At the HSEsol level, a (010) film of Hg3ZnS4 (about 8 Å thick (on the ordered crystal's own axes)) shows an E_vac − E_CBM of 4.40 eV.

According to HSE06+D3, a sheet of Hf2PtSe4Te2 in Cm (1 layer) (remark: doubtful) has an E_vac − E_CBM of 4.37 eV.